Formula & Space group & Case & Method & Remark & Defect formation energy [eV] \\
\hline
rhombohedral CdZn5S3Se3 & R3, No. 146 & neutral Va_{S} center (site 2 of 3), 24-atom cell, from the pure elements & r²SCAN & - & 4.04 \\
orthorhombic FeCo2PtNi4 & Pmmm, No. 47 & neutral Ni_{Co} center, 32-atom cell, from the pure elements & r²SCAN & - & 0.02 \\
hexagonal Ta2MoN3 & P-62m, No. 189 & neutral Ta_{Mo} center, 36-atom cell, from the pure elements & PET-OMat-S (machine-learned potential) & - & -1.41 \\
cubic MgScPdNi & F-43m, No. 216 & neutral Sc_{Mg} center, 32-atom cell, from the pure elements & GAM & - & -0.13 \\
monoclinic ordered Hf1.5Ti0.5CN & C2/m, No. 12 & neutral N_{i} center, 48-atom cell, from the pure elements & rev-vdW-DF2 & doubtful: it includes the strain energy of another functional's geometry & 2.86 \\
TlIO4 & I41/a & neutral O vacancy, 24-atom cell, from the pure elements & SevenNet-l3i5 (machine-learned potential) & - & -0.42 \\
tetragonal ordered SrAg2Sb0.5As1.5 & P-4m2, No. 115 & neutral Va_{Sr} center, 30-atom cell, from the pure elements & OFR2 & doubtful: it includes the strain energy of another functional's geometry & 3.84 \\
hexagonal HfAuZn4 & P6/mmm, No. 191 & neutral Zn_{Hf} center, 36-atom cell, from the pure elements & GGA-PBEsol & - & 1.55 \\
trigonal Zr2TiS6 & P-3m1, No. 164 & neutral Zr_{Ti} center, 36-atom cell, from the pure elements & LDA & doubtful: it includes the strain energy of another functional's geometry & -1.15 \\
monoclinic ordered GeS0.125Se0.25Te0.625 & Pm, No. 6 & neutral Te_{Se} center (3-fold site), 32-atom cell, from the pure elements & PET-OMat-S (machine-learned potential) & - & 0.25 \\
AgS2 & Pa-3 & neutral Ag vacancy, 24-atom cell, S-rich & r2SCAN+D4 & - & 0.53 \\
HfPd4Te5Se5 & P3m1 & neutral Te vacancy (site 3 of 5), 45-atom cell, from the pure elements & MACE-MPA-0 (machine-learned potential) & doubtful: it includes the strain energy of another functional's geometry & 0.62 \\
HfZr4NbN6 & P3m1 & neutral Zr vacancy (site 3 of 4), 36-atom cell, from the pure elements & r²SCAN & - & 2.04 \\
Li2PtF6 & P42/mnm & neutral Pt vacancy, 36-atom cell, from the pure elements & r2SCAN+rVV10 & doubtful: it includes the strain energy of another functional's geometry & 11.21 \\
SiO2 & Im-3m & neutral O vacancy (site 1 of 2), 24-atom cell, Si-rich & GGA-PBEsol & - & 1.71 \\
hexagonal ordered CaMg0.5Zn1.5 & P6_3/mmc, No. 194 & neutral Va_{Ca} center, 36-atom cell, from the pure elements & SOGGA11 & doubtful: it includes the strain energy of another functional's geometry & 0.52 \\
Sr2Ag3In6 & P31m & neutral Sr vacancy, 33-atom cell, from the pure elements & GGA-PBEsol & - & 2.85 \\
tetragonal CdSnS2 & P4/mmm, No. 123 & neutral S_{Sn} center, 32-atom cell, from the pure elements & GGA-PBEsol & doubtful: it includes the strain energy of another functional's geometry & 2.04 \\
tetragonal Hg2Zn5Te7 & I-4m2, No. 119 & neutral Va_{Zn} center (site 1 of 3), 28-atom cell, from the pure elements & GGA-PBEsol & - & 2.10 \\
tetragonal La2Ir4GaAs3 & P-4m2, No. 115 & neutral Ir_{La} center, 30-atom cell, from the pure elements & r²SCAN & - & 5.41 \\
tetragonal BaPd3Ga4 & P4/mmm, No. 123 & neutral Va_{Ba} center, 32-atom cell, from the pure elements & SOGGA & doubtful: it includes the strain energy of another functional's geometry & 4.00 \\
rocksalt indium mononitride & - & neutral Co_{i} center, 32-atom cell, from the pure elements & GGA-PBEsol & - & 3.81 \\
monoclinic Ag6Sn5 & C2/m, No. 12 & neutral Va_{Ag} center (12-fold site), 33-atom cell, Ag-rich & PET-OMAD-S (machine-learned potential) & - & 0.62 \\
orthorhombic BaSn2F5I & Pmma, No. 51 & neutral Va_{F} center (site 2 of 3), 36-atom cell, from the pure elements & r²SCAN & - & 5.36 \\